1. F-terminated Si(100)-(2×1) (one F per dimer atom), etch step (*Si)2(*SiF)SiF + F2(g) → (*Si)2SiF2 + *SiF2 (F2 breaking the Si-Si dimer bond; biaxially strained by +2%), periodic slab with a lateral area of 1.23 nm²: r²SCAN+rVV10 (remark: its k-points omit Γ, so the gap may be too wide) highest occupied orbital energy of the initial slab on the absolute vacuum scale -6.90 eV, lowest unoccupied orbital energy of the initial slab on the absolute vacuum scale -5.51 eV, highest occupied energy level of the slab relative to vacuum after the reaction step and removal of any gaseous product -6.87 eV, slab LUMO energy vs. vacuum after reaction, with any gas-phase product removed -5.44 eV
2. α-cristobalite SiO2(101) with 4.9 Si-CH3 per nm², etch step (*O)3Si(CH3) + H2O(g) → (*O)2Si(CH3)(OH) + *OH (H2O breaking the Si-O back bond), periodic slab with a lateral area of 1.63 nm²: r²SCAN+rVV10 highest occupied orbital energy of the initial slab on the absolute vacuum scale -7.32 eV, lowest unoccupied orbital energy of the initial slab on the absolute vacuum scale -0.65 eV, μ⊥(TS) − μ⊥(initial surface) per cell, positive toward the vacuum 0.06 e Å
3. amorphous Si3N4 with 4.3 NH2 and 4.3 NH per nm², inhibitor layer of pyrrole (bound by pyrrole → C4H4N* + H*, opening a bond of the surface), 1.16 nm² cell, 0.9 molecules per nm²: r²SCAN+rVV10 (remark: one patch of a glass that a learned potential made; sensitive to the site; the slab has a lower form; this layer may not form) energy of the highest occupied electronic state of the slab with respect to the vacuum level -5.07 eV, slab CBM vs. vacuum -0.99 eV
4. initially clean m-ZrO2(-111) with an adsorbed HCl density of 3.0 × 10¹⁴ cm⁻², lateral cell area of 1.33 nm²: r²SCAN+rVV10 valence band edge of the slab, referenced to the vacuum level -7.39 eV, LUMO level of the slab relative to vacuum -3.31 eV
5. (100) face of β-ZrF4, lateral cell area of 1.54 nm²: r²SCAN+rVV10 valence band edge of the slab, referenced to the vacuum level -10.82 eV, LUMO level of the slab relative to vacuum -5.26 eV
6. (000-1) face of 4H-SiC with one hydrogen atom bonded to every surface carbon atom, etch step (*Si)3CH + HF(g) → (*Si)2CH2 + *SiF (HF breaking the C-Si back bond), periodic slab with a lateral area of 0.98 nm²: r²SCAN+rVV10 (remark: on the hexagonally stacked one of this polytype's two terraces) highest occupied orbital energy of the initial slab on the absolute vacuum scale -4.09 eV, lowest unoccupied orbital energy of the initial slab on the absolute vacuum scale -1.16 eV
7. (10-10) face of AlN with one F adsorbed on each topmost Al site and one H on each topmost N site, etch step *AlF + *NH + HF(g) + HF(g) → *AlF-F + *NH-H + HF(g) (HF splitting its H-F bond over AlF and NH, with a second HF as the proton's relay), periodic slab with a lateral area of 0.93 nm²: r²SCAN+rVV10 highest occupied energy level of the slab relative to vacuum after the reaction step and removal of any gaseous product -8.41 eV, slab LUMO energy vs. vacuum after reaction, with any gas-phase product removed -3.18 eV, dipole moment change Δμz per cell (z pointing out of the surface, after minus before the step, any volatile product removed) 0.07 e Å
8. amorphous HfO2 after Cl-for-OH substitution at 3.3 nm⁻², from an initial OH coverage of 6.7 nm⁻², lateral cell area of 1.20 nm²: HSE06//r²SCAN+rVV10 (remark: a rebuilt layer, which a real surface needn't reach; one patch of a glass that a learned potential made) valence band edge of the slab, referenced to the vacuum level -7.75 eV, LUMO level of the slab relative to vacuum -2.47 eV
9. amorphous Al2O3 with 7.2 OH/nm², inhibitor layer of 1,2,4-triazole (bound by triazole + OH* → C2H2N3* + H2O), supercell area 1.11 nm², surface density 0.9 molecules per nm²: r²SCAN+rVV10 (remark: one patch of a glass that a learned potential made; sensitive to the site; some protons have moved; the slab has a lower form) energy of the highest occupied electronic state of the slab with respect to the vacuum level -6.55 eV, slab CBM vs. vacuum -1.92 eV
10. amorphous TiO2 with 4.1 OH per nm², inhibitor layer of 3-hexyne (bound by hexyne + H* → C6H11*), 1.46 nm² cell, 0.7 molecules per nm²: r²SCAN+rVV10 (remark: one patch of a glass that a learned potential made; sensitive to the site) energy of the highest occupied electronic state of the slab with respect to the vacuum level -5.69 eV, slab CBM vs. vacuum -4.45 eV
11. Si0.5Ge0.5(100)-(2×1), with one H on each dimer atom, inhibitor layer of aniline (bound by aniline → C6H6N* + H*, opening a bond of the surface), 1.22 nm² cell, 0.8 molecules per nm²: r²SCAN+rVV10 (remark: this layer may not form) energy of the highest occupied electronic state of the slab with respect to the vacuum level -5.00 eV, slab CBM vs. vacuum -3.29 eV
12. originally adsorbate-free Ge(100) with buckled dimer rows in p(2×2) order, with 9.4 H nm⁻² added by adsorption, lateral cell area of 1.28 nm²: r²SCAN+rVV10 (remark: a rebuilt layer, which a real surface needn't reach; this method missed its lab check on level shifts) valence band edge of the slab, referenced to the vacuum level -4.92 eV, LUMO level of the slab relative to vacuum -3.34 eV
13. bare GaN(10-10), etch step (*N)2(*NCl)GaCl → the surface without it + GaCl(g) (GaCl leaving; once the site has reacted with 1 Cl2), 0.99 nm² cell: r²SCAN+rVV10 highest occupied orbital energy of the initial slab on the absolute vacuum scale -6.38 eV, lowest unoccupied orbital energy of the initial slab on the absolute vacuum scale -4.42 eV, highest occupied energy level of the slab relative to vacuum after the reaction step and removal of any gaseous product -5.96 eV, slab LUMO energy vs. vacuum after reaction, with any gas-phase product removed -5.54 eV